The reaction O-H* + Ir(acac)3 → O-Ir(acac)2* + Hacac (Ir(acac)3 = tris(acetylacetonato)iridium) at a full inhibitor layer of (dimethylamino)trimethylsilane (bound by SiMe3(NMe2) + H* → SiC3H9* + C2H7N; 0.7 per nm²) on SiOCH model surface of methylated a-SiO2 (2.8 Si-CH3/nm², 1.4 OH/nm²) (1.45 nm² surface unit cell, gas-phase pressure of 10 Pa) was studied in transition-state theory on rev-vdW-DF2//r²SCAN+rVV10 (remark: not checked against measurements; one patch of a glass that a learned potential made; the slab may have a lower form; with estimated vibrations), where its common logarithm of the rate coefficient for the reverse process (per second) at 250 °C equals 5.1, its Ea for desorption of the gaseous product (Arrhenius, 250 °C) equals 1.46 eV and its lg(k_des/s⁻¹) for gaseous product desorption, T = 250 °C equals 3.8.
Within PBEsol, Co incorporated on the Si sublattice in zirconium disilicide (ZrSi2) (Cmcm) (Si 4c site with nearest-neighbor Si at 2.39 Å) (remark: it's magnetic in only some functionals) is found to have a Co defect site moment along the supercell's total magnetic moment of 0.00 Bohr magnetons.
An In atom (neighbours O at 2.09, 2.14, 2.22, 2.22, 2.26 and 2.27 Å; nearest metal In at 3.26 Å) in indium gallium oxide (amorphous, 1 In per 1 Ga) (pristine structure from quench run 3) was studied in HSE06 ΔSCF on r²SCAN geometries (remark: not checked against measurements; a learned potential made the glass), where its In 3d chemical shift in binding energy, referenced to the average of all In sites in the defect-free film equals -0.21 eV.
gaseous Zr(OMe)2 (name: dimethoxozirconium) was studied in B2GP-PLYP-D3(BJ)//ωB97X-D3(BJ) (remark: a ground state's spin is unsure), where its ΔE_elec(triplet − singlet) equals 0.01 eV.
the aqueous cleavage of the Ge-H bond of Ge(OH)3-H by F⁻ (3 further explicit waters, etchant at 1 mol/L, associative path) was studied in ωB97M-V/SMD//B3LYP-D4 (remark: this method missed its lab check), where its ΔG(separated reactants → product complex) at 25 °C equals -3.5 kJ mol⁻¹.
The reaction Mo(PhEt)2 → C16H19Mo* + H* (by C-H scission; Mo(PhEt)2 = bis(ethylbenzene)molybdenum) at a full inhibitor layer of (dimethylamino)trimethylsilane (bound by SiMe3(NMe2) → SiC5H14N* + ½ H2; 2.0 per nm²) on clean Mo(110) (1.54 nm² surface unit cell) was studied in rev-vdW-DF2//r²SCAN+rVV10 (remark: not checked against measurements; an unconfirmed saddle), where its activation barrier relative to the adsorbed state equals 1.36 eV.
An O atom (neighbours Zn at 1.85 Å (which has 4 O), In at 2.09 Å (5 O), In at 2.19 Å (4 O), Zn at 2.42 Å (4 O); 2.55 Å from the defect) at an O vacancy holding one H (charge +1; as H on metal; the missing O was bonded to 2 In and 1 Zn; nearest metals In at 1.9 Å, In at 2.2 Å, Zn at 3.0 Å, Ga at 3.2 Å and In at 3.7 Å) in amorphous InGaZnO_x (In/Ga/Zn molar ratio 3/1/1) was studied in r²SCAN ΔSCF (remark: not checked against measurements; a learned potential made the glass; includes a lasting rearrangement of the glass; without the cell's charged background, about 0.2 eV higher per unit of positive charge), where its O 1s chemical shift in binding energy, referenced to the average of all O sites in the defect-free film equals 0.24 eV.
the sublimation Ta2(OiPr)8(OMe)2(s) → Ta2(OiPr)8(OMe)2(g) (P-1 phase, molecular solid, 1 formula unit in each primitive cell) was studied in rev-vdW-DF2 (remark: this method missed its lab check on differences between like compounds; probably too high, as the crystal has no thermal expansion or disorder; a very soft mode may overstate the entropy and pressure), where its subl. entropy (298 K, 1 bar) equals 266 J/(mol K).
An H atom (neighbours Ga at 1.56 Å (which has 4 O); nearest O at 2.43 and 2.60 Å) at interstitial H (charge -1; as H on metal; nearest metals Ga at 1.6 Å, In at 2.5 Å, In at 2.7 Å, Ga at 3.2 Å and Ga at 3.3 Å) in amorphous InGaZnO_x (In/Ga/Zn molar ratio 3/2/1) was studied in LAK on r²SCAN geometries (remark: such values missed their lab check, which had only other elements; a learned potential made the glass; usually not the lowest form at this charge; includes a lasting rearrangement of the glass), where its ²H quadrupolar coupling constant (C_Q) equals 0.084 MHz and its EFG asymmetry parameter η equals 0.10.
Within rev-vdW-DF2, the reaction Mo(N(CH3)2)4* → Mo(N(CH3)2)3* + N(CH3)2* on Mo/N-terminated β-Mo2N(001) is found to have a length of the breaking Mo-N bond in the transition state of 2.69 Å, a magnitude of the imaginary vibrational wavenumber at the saddle point, slab kept rigid of 61 cm^-1, a net Bader charge of the adsorbate at the transition state of -0.87 e and a change in forward activation energy on including zero-point energy of -0.04 eV.
A substitutional N dopant next to a substitutional Sn dopant in diamond cubic silicon (charge -1, Cs but nearly C3v symmetry, local vibrational mode: the 2nd highest of 2) was studied in PBEsol at r²SCAN's lattice, where its harmonic frequency calculated in the 64-atom host supercell with one k-point equals 620 cm^-1.
Within scalar-relativistic r²SCAN, the Ni–Tc pair (neutral atoms, isolated) (lowest state identified, spin-unrestricted SCF) is found to have a total spin squared ⟨S²⟩ at an interatomic distance of 0.7 Å of 3.77, a total spin squared ⟨S²⟩ at an interatomic distance of 0.8 Å of 3.78, a total spin squared ⟨S²⟩ at an interatomic distance of 0.9 Å of 3.83, a total spin squared ⟨S²⟩ at an interatomic distance of 1 Å of 3.92, a total spin squared ⟨S²⟩ at an interatomic distance of 1.1 Å of 0.80 and a total spin squared ⟨S²⟩ at an interatomic distance of 1.2 Å of 0.80.
Ag 2-atom cluster supported on TiN(111) with a complete NH layer occupying the next layer of N sites (energetically preferred flat adsorption geometry) was studied in r²SCAN+rVV10 (remark: the flat form may be barely stable, or a saddle; an idealized termination), where its minimum intra-cluster Ag-Ag bond length equals 2.57 Å, its shortest adsorbate–H(surface) distance equals 2.41 Å, its total Bader charge of the cluster equals -0.07 e, its total Hirshfeld spin moment of the cluster equals 0.0 Bohr magnetons and its energy to detach the cluster from the support with its shape held frozen (positive if bound) equals 0.69 eV.
Rh(CH3C(O)CHC(CH2)O)(acac)2 adsorbed on Si-terminated MnP-type RhSi(011) (axes b < a < c) (acac: acetylacetonate) was studied in RPBE//rev-vdW-DF2 (remark: the same calculation in rev-vdW-DF2 missed its lab check), where its E_form using solid Rh and CH4, H2O and H2 gases as references equals 19.33 eV.
diffusion of the Si vacancy along the metastable form of the coincidence interface of C54 TiSi2(001) with N-terminated wurtzite AlN(000-1) (matched at 4:9 surface cells, rotated by 0.1°, AlN strained by 2.5% and 1.9%, with a the shortest axis and c the longest) was studied in PBEsol (remark: the same calculation in r2SCAN missed its lab check; an idealized interface; may depend on the cell's width; the clean interface may be only metastable), where its migration barrier Em, [110] direction equals 2.22 eV, its in-plane diffusion barrier ⊥ [110] equals 2.22 eV, its minimum migration barrier over directions, relative to the bulk value equals 1.73 eV and its migration barrier in the easiest direction minus the bulk's, plus the segregation energy equals -0.79 eV.
gaseous AlH(NEtMe)⁻ (singlet, anion of: (ethylmethylamido)hydridoaluminium) was studied in ωB97X-D3(BJ), where its Hirshfeld charge on Al equals -0.27 e, its Hirshfeld atomic charge of the terminal H on the Al centre equals -0.26 e and its net Hirshfeld charge on the ethylmethylamide ligand equals -0.47 e.
The etch step *TaCl3 + *Cl → TaCl4(g) (the Ta is an adatom, and takes Cl from the terrace) on Ta(110) with a terrace Cl coverage of 0.8 nm⁻² (surface unit cell of 1.23 nm²) was studied in r²SCAN+rVV10 (remark: the open-shell product is less sure), where its ZPVE correction to the reaction energy to the isolated products equals -0.03 eV.
Cl interstitial in amorphous In-Zn-O (In:Zn = 2:1) (at a site where it rests at charge -1 as a chloride ion, with Cl bonded to Zn at 2.41 Å, Zn at 2.56 Å, In at 2.70 Å, In at 2.72 Å, In at 2.97 Å, Fermi level at the conduction band minimum, against ½Cl2) was studied in HSE06 (relaxed in HSE06) (remark: a learned potential made the glass; not checked against measurements; one site in one model), where its E_f (q = -1) equals -0.17 eV.
Within LAK on r²SCAN geometries, an In atom (bonded to 5 O; to 6 O without the defect; 3.95 Å from the defect) at an O vacancy (charge 0; the missing O was bonded to 2 In and 1 Ga; nearest metals Ga at 1.1 Å, In at 2.0 Å, In at 3.0 Å, Zn at 3.2 Å and In at 3.6 Å) in non-crystalline InGaZnO4 formed by cooling at 270 kelvin per picosecond (remark: such values missed their lab check, which had only other elements; a learned potential made the glass; includes a lasting rearrangement of the glass) is found to have a ¹¹⁵In quadrupole coupling C_Q (eQV_zz/h) of -330 MHz.
dissociative electron attachment to gas-phase MnOF2 yielding F⁻ and MnOF was studied in B2GP-PLYP-D3(BJ)//ωB97X-D3(BJ) (remark: not checked against measurements; the double hybrid and the other functionals disagree; spin-contaminated), where its thermodynamic threshold energy at 0 K equals 0.06 eV.
Within transition-state theory on r²SCAN+rVV10, the reaction TiCl4 → TiCl3* + Cl* at a full inhibitor layer of acetic acid (bound by AcOH → C2H3O2* + ½ H2; 7.6 per nm²) on clean Ru(0001) (1.57 nm² surface unit cell, gas-phase pressure of 10 Pa) (remark: not checked against measurements; the adsorbed precursor is ionized, so this holds only at about one per cell; the inhibitors move aside, over an unknown barrier; the product can fall back, so it assumes a further step that takes 1 s; with estimated vibrations) is found to have a log10 of the net rate per site in s⁻¹ at 150 °C, ignoring competing reactions of -19.9, a log10 of the net rate per site in s⁻¹ at 250 °C, ignoring competing reactions of -18.5 and a log10 of the net rate per site in s⁻¹ at 350 °C, ignoring competing reactions of -17.6.
An S atom (bonded to 3 Si of the surface) of adsorbed atomic S on bare CoSi2(111), ending in a Si-Co-Si trilayer (coverage 0.91 per nm²) was studied in r²SCAN ΔSCF on r²SCAN+rVV10 geometries (remark: not checked against measurements; a bond of the surface opens), where its S 2p3/2 chemical shift from sulfur bonded to 2 H in the free H2S molecule, vacuum-referenced by adding the adsorbate-free surface's work function equals -3.27 eV, its initial-state contribution to ΔCEBE(S 2p3/2) w.r.t. S bonded to 2 H in an isolated H2S molecule, with the work function φ of the adsorbate-free slab added equals 1.22 eV and its S 2p3/2 binding-energy shift due to final-state effects, relative to sulfur bonded to 2 hydrogen atoms in gaseous H2S, after adding the work function of the surface without adsorbates equals -4.49 eV.
The reaction SiMe3(NMe2) → SiMe3* + NMe2* (with further changes of bonds; SiMe3(NMe2) = (dimethylamino)trimethylsilane) on Co(0001)-(1×1)-H with H in fcc sites (0.84 nm² surface unit cell, gas-phase pressure of 10 Pa) was studied in transition-state theory on r²SCAN+rVV10 (remark: this method missed its lab check on sticking probabilities; a product has no bond to the surface, and might desorb; another reaction may be faster; other bonds change too; the product can fall back, so it assumes a further step that takes 1 s; with estimated vibrations), where its log10 of the net rate per site in s⁻¹ at 150 °C, ignoring competing reactions equals -27.1, its log10 of the net rate per site in s⁻¹ at 250 °C, ignoring competing reactions equals -24.4, its log10 of the net rate per site in s⁻¹ at 350 °C, ignoring competing reactions equals -22.6 and its log10 of the net rate per site in s⁻¹ at 450 °C, ignoring competing reactions equals -21.2.
Within HSE06 on r²SCAN geometries, an O atom (bonded to 1 In, 1 Ga and 1 Zn; 2.54 Å from the defect) at an O vacancy (charge 0; the missing O was bonded to 1 In, 1 Ga and 2 Zn; nearest metals Ga at 1.7 Å, In at 1.9 Å, Zn at 2.0 Å, Zn at 2.6 Å and Ga at 2.8 Å) in amorphous InGaZnO_x (In/Ga/Zn molar ratio 2/1/3) (remark: such values missed their lab check; a learned potential made the glass; it may ionize in a larger cell) is found to have a ¹⁷O quadrupolar coupling constant C_Q of 5.39 MHz.
the H_Ti defect 1.0 Å beneath the Si-terminated (111) surface of C54-TiSi2 (axes a < b < c, H sits at the side of the vacancy, whose formation is included) was studied in rev-vdW-DF2 (remark: the clean surface is partly reconstructed), where its z(H) − z(top atoms of clean surface) equals 0.65 Å, its H off-centering distance equals 2.12 Å, its H–Si nearest-neighbour distance equals 1.51 Å, its QTAIM charge of H equals -0.58 e and its greatest distance moved by a host atom equals 0.30 Å.
Within r2SCAN, an extra Ir atom in amorphous Ru72B28 (relaxed from the largest voids, mean over sites) (remark: a learned potential made the glass) is found to have a QB(Ir) at the TS of the lowest-Ea hop of -0.50 e, an atoms-in-molecules (AIM) volume of Ir at the saddle of the easiest diffusion jump of 16.0 Å³, a magnetic moment of Ir at the saddle point of the jump with the lowest migration barrier of 0.0 Bohr magnetons and a distance from Ir to its nearest atom at the easiest hop's saddle of 2.06 Å.
gaseous InFCl (name: chlorofluoroindium) was studied in B2GP-PLYP-D3(BJ)//ωB97X-D3(BJ) (remark: not checked against measurements), where its IP_vert equals 9.57 eV, its adiabatic IP equals 8.54 eV, its electron affinity at the fixed neutral geometry equals 2.76 eV, its adiabatic electron affinity equals 3.29 eV and its VDE of the anion equals 3.68 eV.
an O vacancy with added H near the interface of amorphous HfO2 on amorphous InGaZnO4 (2.4 Å into the amorphous InGaZnO4 from interface 1) was studied in HSE06 (remark: one site in one model; the passivant doesn't stay bonded at the defect; its depth differs with its charge), where its total spin magnetization in charge state +3 equals 0.00 Bohr magnetons, its minimum bond length at the H atom (H–O bond), charge state +3 equals 0.974 Å and its IAO charge of the H atom, charge state +3 equals 0.39 e.
Within HSE06, Mn incorporated on the Ga sublattice in alpha-gallium(III) oxide is found to have a nearest-neighbor Mn-O distance (charge state +2) of 1.84 Å, a distance of the Mn atom from the lattice site, charge +2 of 0.19 Å, a nearest-neighbor Mn-O distance (charge state +1) of 1.87 Å, a distance of the Mn atom from the lattice site, charge +1 of 0.12 Å, a nearest-neighbor Mn-O distance (charge state 0) of 1.89 Å and a distance of the Mn atom from the lattice site, charge 0 of 0.04 Å.
Within binary-encounter-Bethe (BEB) theory on Hartree-Fock orbitals with an ωB97M-V threshold, gaseous MoF (name: molybdenum monofluoride) (remark: not checked against measurements; Hartree-Fock's electronic state may differ from DFT's) is found to have a total electron ionization (EI) cross-section maximum of 6.17 Å² and an electron energy at which the ionization cross section peaks of 80 eV.
Within PBE0-D4//rev-vdW-DF2, solid Sn(C5H11)2Cl2 (C5H11 has SMILES [CH2-]CCCC) (molecular crystal, space group P212121, 4 formula units per primitive cell, an ordered model of a disordered crystal) (remark: the same calculation in rev-vdW-DF2 missed its lab check on differences between like compounds) is found to have a vibrationless sublimation energy Δ_subE at 0 K of 110.3 kJ mol⁻¹, an estimated sublimation enthalpy ΔH_sub at 298 K (static ΔE_sub − 2RT) of 105.3 kJ mol⁻¹ and a D4 London dispersion contribution to the sublimation energy (no vibrations) of 104.6 kJ mol⁻¹.
Within DD-r²SCAN, a H interstitial defect in monoclinic hafnia (P2_1/c) (net spin moment: 0 μB for charge +1, 1 μB for charge 0, metastable defect configuration for charge 0) (remark: one charge is never the lowest (negative U)) is found to have a charge-state transition level (+/0) referenced to the VBM of 5.99 eV and a charge-state transition level (+/0) under the CBM of 0.59 eV.